Simulation summary

SrCaSn (space group Pnma) by r2SCAN+rVV10 → density 3.95 g/cm^3, energy relative to the most stable decomposition products -36 meV atom⁻¹, atomisation energy per atom 3.35 eV atom⁻¹
Tm2Ni2Cd3 (space group Cmmm) by r2SCAN → density 9.51 g/cm^3, energy relative to the most stable decomposition products -5 meV atom⁻¹, N(EF) 0.46 per eV per atom
CoAl2O4 spinel by r2SCAN → density 4.43 g/cm^3, energy relative to the most stable decomposition products -12 meV atom⁻¹, atomisation energy per atom 6.04 eV atom⁻¹ [experiment: density 4.44 g/cm³ (spinel, X-ray density)]
α-GaPO4 (space group P3121) by r2SCAN → density 3.56 g/cm^3, energy relative to the most stable decomposition products -60 meV atom⁻¹, atomisation energy per atom 5.24 eV atom⁻¹ [experiment: density 3.54 g/cm³ (trigonal (quartz form), X-ray density)]
Mn2V3O8 (space group C2/m) by r2SCAN+U+rVV10 → density 4.59 g/cm^3, energy relative to the most stable decomposition products 22 meV atom⁻¹
MgAl2O4 spinel by SCAN → density 3.61 g/cm^3 [experiment: density 3.58 g/cm³ (293 K)]
TlGe3SbTe5 (space group R3m) by r2SCAN+rVV10 → density 6.69 g/cm^3, energy relative to the most stable decomposition products 26 meV atom⁻¹, atomisation energy per atom 3.10 eV atom⁻¹
SrCa3O4 (space group Pm-3m) by r2SCAN → density 3.84 g/cm^3, energy relative to the most stable decomposition products 45 meV atom⁻¹, atomisation energy per atom 5.54 eV atom⁻¹
CaScAs (space group I4/mmm) by r2SCAN → density 3.71 g/cm^3, energy relative to the most stable decomposition products 14 meV atom⁻¹, N(EF) 0.47 per eV per atom
orthorhombic MgSnN2 by r2SCAN → density 5.10 g/cm^3, energy relative to the most stable decomposition products -111 meV atom⁻¹, atomisation energy per atom 4.14 eV atom⁻¹
Mn4Al5 (space group P-3m1), without spin polarization by r2SCAN → density 5.29 g/cm^3, atomisation energy per atom 3.37 eV atom⁻¹, N(EF) 1.286 per eV per atom
Cd8Te7S (space group P-42m) by r2SCAN+rVV10 → density 5.69 g/cm^3, energy relative to the most stable decomposition products 12 meV atom⁻¹, atomisation energy per atom 2.49 eV atom⁻¹
hexagonal GeSb4Te7 by r2SCAN+D4 → density 6.30 g/cm^3, energy relative to the most stable decomposition products 8 meV atom⁻¹ [experiment: density 6.503 g/cm³ (trigonal, calculated from lattice parameters)]
Sr2AlNbO6 (space group Fm-3m) by r2SCAN → density 5.50 g/cm^3, energy relative to the most stable decomposition products -47 meV atom⁻¹, atomisation energy per atom 6.36 eV atom⁻¹
Sr2ZnMoO6 (space group Fm-3m), no spin by r2SCAN → density 5.76 g/cm^3, atomisation energy per atom 5.34 eV atom⁻¹
Sr3InP3 (space group Pnma) by r2SCAN → density 4.02 g/cm^3, energy relative to the most stable decomposition products -32 meV atom⁻¹, atomisation energy per atom 3.73 eV atom⁻¹ [experiment: density 4.06 g/cm³ (orthorhombic, X-ray density)]